First-principles data

PET-OMAD-S (machine-learned potential) run on Al2In3ScN6 [P3m1, trigonal], uniaxial [0001] strain of +3% finished: ΔE vs. the undeformed cell = 8.179 meV atom⁻¹, stress along the uniaxial loading direction (positive for tension) = 6.547 GPa
DFT (PBEsol) run on α-NaS, (0001)-plane biaxial strain: +2.4%, cell clamped out of plane finished: direction-averaged hole mass mh (harmonic mean) = 1.081 mₑ
DFT (PBEsol) run on MnMoP2 [P-3m1, trigonal], lattice parameters set to CrMnP2 values finished: DOS within ~0.2 eV of EF = 0.450 states/eV per atom, mean Fermi velocity ⟨vF⟩ = 3.930 10⁵ m/s, degree of spin polarisation around EF = -5.89 %, maximum local spin moment = 1.286 μB
TPSS run on BiCuSe2 [R-3m, rhombohedral] (remark: doubtful: the gap is so narrow that the bands may be crossed or inverted) finished: computed band gap = 0.02 eV
PET-OMat-S (machine-learned potential) run on Mo5W3N8 [C2/m, monoclinic], uniaxial [001] strain of +2% finished: mean atomic volume = 10.2 Å³ per atom
DFT (PBEsol) run on GaAl3N4 [P-43m], +5.4% shear strain between [001] and [110] finished: lowest Γ-point phonon frequency excluding acoustic modes (imaginary reported as negative) = 240.1 cm^-1
EAM (force field) run on Pd2Pt3 [I4/mmm] finished: elastic stiffness coefficient c44 = 80.78 GPa
PET-OMat-S (machine-learned potential) run on In3As2Sb [P3m1, trigonal], uniaxial [11-20] strain of -0.75% finished: mean atomic volume = 31.8 Å³ per atom
PBE+D3(BJ) run on Se [P3_121, trigonal] finished: lattice constant a = 4.057 Å, cell parameter along the c axis = 5.131 Å, calculated density = 5.378 g/cm^3, average nearest-neighbor distance = 2.442 Å, shortest Se–neighbor distance in the first coordination shell = 2.442 Å, maximum first-shell bond length around selenium = 2.442 Å [experimental value: a = 4.366, c = 4.954 Å (γ, A8, 298 K), density = 4.8 g/cm³ (hexagonal, 300 K)]
DFT (PBE) run on VCrSe2 [C2/m] finished: total magnetic moment per atom = 0.00 Bohr magnetons per atom
DFT (PBE) run on MoWS4, two-dimensional crystal, uniaxial strain of +1.5% parallel to the shortest primitive vector, no Poisson relaxation finished: ionization potential = 5.78 eV
GFN1-xTB (tight binding) run on SiSn [C2/c, monoclinic] (remark: without LO-TO splitting) finished: highest-frequency Γ mode without LO–TO splitting = 517 cm^-1
DFT (LDA) run on Sn2Pb2S3Se [R3m, rhombohedral] finished: compression modulus = 62 GPa
PBE+U run on FeCrO3 [R-3, rhombohedral] finished: lattice constant a = 5.097 Å, cell parameter along the c axis = 13.81 Å
HSE06@PBE run on BiBaO2Br [I4mm, tetragonal], uniaxial [110] strain of +1% finished: computed minimum direct energy gap = 3.682 eV
DFT (PBE) run on Cd6S3Se2Te [P31m, trigonal], uniaxial [1-100] strain of +3%, laterally clamped finished: average nearest-neighbor distance = 2.635 Å, shortest Cd–neighbor distance in the first coordination shell = 2.589 Å, maximum first-shell bond length around cadmium = 2.865 Å